Task: estimate the DFT (r2SCAN) result for a free-standing (100) slab, 2.93 nm thick, of AlPt (P2_13, #198) (at 300 K, transport along the better-conducting in-plane <100> axis, 24 atomic layers thick, two Al/Pt surfaces each cut 0.92 Å above the adjacent Al/Pt layer) (remark: not checked against measurements).
Answer: ballistic conductance per unit width 6.76 G₀/nm, ballistic Landauer conductance per cross-sectional area G/A 0.179 ×10¹⁵ S/m², conductance per unit cross section relative to bulk in the ballistic limit 0.885 and bulk-normalized conductivity (CRTA, same τ as bulk) 0.832

Task: estimate the PBEsol on rescaled r2SCAN geometries result for a free-standing (110) slab, 0.38 nm thick, of NiSi2 (Fm-3m, #225) (2 ML, T = 300 K, I ∥ [1-10]) (remark: not checked against measurements).
Answer: ballistic conductance per width G/W at -0.2 eV relative to the Fermi level 1.90 G₀/nm, ballistic conductance per width G/W at -0.1 eV relative to the Fermi level 1.92 G₀/nm, ballistic conductance per width G/W at +0.1 eV relative to the Fermi level 3.15 G₀/nm and ballistic conductance per width G/W at +0.2 eV relative to the Fermi level 3.76 G₀/nm

Task: estimate the PBEsol + non-self-consistent spin-orbit coupling on rescaled r2SCAN geometries result for a free-standing (001) slab, 1.18 nm thick, of AsNb (I4_1md, #109) (8 atomic planes, different top and bottom terminations (top: Nb), ordered array of 8.3 F adatoms per nm² on the upper surface, at 300 K, current flow in the better-conducting in-plane ⟨100⟩ direction) (remark: not checked against measurements).
Answer: ballistic conductance per width G/W at -0.2 eV relative to the Fermi level 8.86 G₀/nm, ballistic conductance per width G/W at -0.1 eV relative to the Fermi level 8.66 G₀/nm, ballistic conductance per width G/W at +0.1 eV relative to the Fermi level 5.55 G₀/nm and ballistic conductance per width G/W at +0.2 eV relative to the Fermi level 3.69 G₀/nm

Q: What does RPBE on rescaled r2SCAN geometries give for a free-standing 1.35 nm thick (110) film of Rh (Fm-3m) (10 atomic layers, 300 K, current along [1-10]) (remark: not checked against measurements; functionals differ widely on its moments)?
A: The ballistic conductance per unit width is 28.5 G₀/nm, the ballistic Landauer conductance per cross-sectional area G/A is 1.62 ×10¹⁵ S/m², the conductance per unit cross section relative to bulk in the ballistic limit is 0.716 and the bulk-normalized conductivity (CRTA, same τ as bulk) is 0.543.

Q: What does DFT (r2SCAN) give for a free-standing (111) slab, 0.46 nm thick, of Mo (Im-3m, #229) (5 ML, T = 300 K, I ∥ [10-1]) (remark: not checked against measurements; very sensitive to the Fermi level)?
A: The ballistic conductance per unit width is 1.54 G₀/nm, the ballistic Landauer conductance per cross-sectional area G/A is 0.263 ×10¹⁵ S/m², the conductance per unit cross section relative to bulk in the ballistic limit is 0.228 and the bulk-normalized conductivity (CRTA, same τ as bulk) is 0.0654.

Task: estimate the DFT (PBEsol) result for a free-standing 1.78 nm thick (0001) film of Co (P63/mmc) (9 atomic layers, 300 K, current along [1-100]) (remark: not checked against measurements).
Answer: ballistic conductance per unit width 26.2 G₀/nm, ballistic Landauer conductance per cross-sectional area G/A 1.14 ×10¹⁵ S/m², conductance per unit cross section relative to bulk in the ballistic limit 1.05, bulk-normalized conductivity (CRTA, same τ as bulk) 1.07 and relative contribution of the majority spin channel to the total ballistic conductance 42 %

Task: estimate the DFT (r2SCAN) result for a free-standing (001) slab, 0.84 nm thick, of NiSi (Pnma, #62) (12 atomic layers thick, terminated on each side by Si 0.59 Å above the next Ni plane before relaxation, current in the [100] direction at 300 K) (remark: not checked against measurements; a slightly lower magnetic state may exist).
Answer: ballistic conductance per width G/W at -0.2 eV relative to the Fermi level 4.41 G₀/nm, ballistic conductance per width G/W at -0.1 eV relative to the Fermi level 4.65 G₀/nm, ballistic conductance per width G/W at +0.1 eV relative to the Fermi level 6.22 G₀/nm and ballistic conductance per width G/W at +0.2 eV relative to the Fermi level 6.56 G₀/nm

Q: What does PBEsol on rescaled r2SCAN geometries give for a free-standing (111) slab, 0.78 nm thick, of AlIr (Pm-3m, #221) (9 atomic layers, Al-terminated on both sides, T = 300 K, transport along [10-1]) (remark: not checked against measurements)?
A: The ballistic conductance per width G/W at -0.2 eV relative to the Fermi level is 6.82 G₀/nm, the ballistic conductance per width G/W at -0.1 eV relative to the Fermi level is 6.57 G₀/nm, the ballistic conductance per width G/W at +0.1 eV relative to the Fermi level is 5.88 G₀/nm and the ballistic conductance per width G/W at +0.2 eV relative to the Fermi level is 6.03 G₀/nm.

Task: estimate the PBEsol on rescaled r2SCAN geometries result for a free-standing (100) slab, 0.65 nm thick, of SiTi (Pnma, #62) (8 atomic layers thick, terminated on each side by Ti 0.86 Å above the next Si plane before relaxation, current in the [010] direction at 300 K) (remark: not checked against measurements; very sensitive to the Fermi level).
Answer: ballistic conductance per width G/W at -0.2 eV relative to the Fermi level 4.32 G₀/nm, ballistic conductance per width G/W at -0.1 eV relative to the Fermi level 1.87 G₀/nm, ballistic conductance per width G/W at +0.1 eV relative to the Fermi level 3.69 G₀/nm and ballistic conductance per width G/W at +0.2 eV relative to the Fermi level 5.46 G₀/nm

Q: What does DFT (r2SCAN) give for a free-standing 0.61 nm thick (111) film of CoSi2 (Fm-3m) (6 atomic layers, both faces Si-terminated and cut 0.77 Å above the next Co layer, with 8.2 F atoms/nm² adsorbed in an ordered layer on the top face, 300 K, current along [1-21]) (remark: not checked against measurements)?
A: The ballistic conductance per unit width is 4.06 G₀/nm, the ballistic Landauer conductance per cross-sectional area G/A is 0.512 ×10¹⁵ S/m², the conductance per unit cross section relative to bulk in the ballistic limit is 0.631, the bulk-normalized conductivity (CRTA, same τ as bulk) is 0.634 and the G_bal/G_bal,clean along the same crystal direction is 0.494.

Q: What does PBEsol on rescaled r2SCAN geometries give for a free-standing 1.07 nm thick (111) film of NiAl (Pm-3m) (13 atomic layers, both faces Al-terminated, 300 K, current along [10-1]) (remark: not checked against measurements)?
A: The ballistic conductance per unit width is 9.47 G₀/nm, the ballistic Landauer conductance per cross-sectional area G/A is 0.683 ×10¹⁵ S/m², the conductance per unit cross section relative to bulk in the ballistic limit is 0.663 and the bulk-normalized conductivity (CRTA, same τ as bulk) is 0.676.

Task: estimate the DFT (r2SCAN) result for a free-standing (110) slab, 1.13 nm thick, of MoSi2 (I4/mmm, #139) (slab of 5 atomic layers, ordered F adlayer (5.6 atoms/nm²) on the top surface, 300 K, transport along [1-1-1]) (remark: not checked against measurements).
Answer: ballistic conductance per unit width 3.85 G₀/nm, ballistic Landauer conductance per cross-sectional area G/A 0.263 ×10¹⁵ S/m², conductance per unit cross section relative to bulk in the ballistic limit 1.95, bulk-normalized conductivity (CRTA, same τ as bulk) 1.24 and G_bal/G_bal,clean along the same crystal direction 0.838